Formula; Space group; Theory; Valence spin splitting [meV]; Valence spin splitting coefficient α [eV Å]; Conduction spin splitting [meV]; Conduction spin splitting coefficient α [eV Å]
BaAg2GeTeSe3; P1; r²SCAN+SOC; 15; 0.31; 13; 0.33
LiZn(SO4)F; Pnma; r²SCAN+SOC; 0.00; 0.00; 0.00; 0.00
C13H16I2N4O; P-1; r²SCAN+SOC; 0.00; 0.00; 0.00; 0.00
Y2Ti3O9; Pnma; r²SCAN+SOC; 0.00; 0.00; 0.00; 0.00
BiSeCl; Pnma; r²SCAN+SOC; 0.00; 0.00; 0.00; 0.00
α-Mg2P2O7; -; r²SCAN+SOC; 0.00; 0.00; 0.00; 0.00
C8H18O12U; P-1; r²SCAN+SOC; 0.00; 0.00; 0.00; 0.00
LuTa3O9; P21/m; r²SCAN+SOC; 0.00; 0.00; 0.00; 0.00